At the TM level, SrBa5S3I6 [Cm, #8] (remark: doubtful: it includes the strain energy of another functional's geometry) shows an excess enthalpy over a mechanical mixture of R-3m Sr2SI2 and R-3m Ba2SI2 of 3.310 meV atom⁻¹.